First-principles data

* bare Ru(0001) versus methylated amorphous SiO2 (a model of SiOCH), with 2.8 Si-CH3 and 1.4 OH per nm², initial uptake of tricarbonyl(trimethylenemethane)ruthenium after the inhibitor butanal (100 Pa; a full layer wherever it stays), precursor at 10 Pa: transition-state theory on rev-vdW-DF2//r2SCAN+rVV10 (no better than guessing on published processes) (remark: this method missed its lab check on sticking probabilities; first steps on ideal surfaces, not a film's selectivity; one patch of a glass that a learned potential made; the slab may have a lower form; this approach missed its lab check on selectivity; uptake on Ru(0001) may be too high; uptake on SiOCH may be too low) decadic logarithm of the uptake rate ratio r(Ru(0001))/r(SiOCH) at 150 °C -1.4